DFT results

crystal & symmetry & functional & enthalpy of formation [eV atom⁻¹] \\
\hline
BiGaGe2Te5 & #160 & rev-vdW-DF2 & -0.14 \\
Zn4Te3S & Cm & DFT-r2SCAN & -0.61 \\
CsRbTl2BrCl5 & Imm2 & PET-OMat-S+D3(BJ) (machine-learned potential) & -1.53 \\
TiZr2SiO8 & Cmm2 & DFT-PBE & -3.03 \\